amorphous TiO2, reaction Ti-O + NH3 → Ti-NH2 + H-O of one molecule with one Ti-O bond, at one 1.92 Å bond picked as typical, with the attacked Ti bonded to 6 O, and the leaving O to 3 Ti at angles of 97° and 155° to the bond, in the product
functional: r2SCAN+rVV10
remark: a learned potential made the glass; other bonds change too; the attacked bond doesn't fully break
distance from the attacked Ti to the leaving O: 1.93 Å
distance from the attacked Ti to the molecule's N: 2.13 Å
distance from the molecule's N to the transferred H: 3.28 Å
distance from the leaving O to the transferred H: 0.98 Å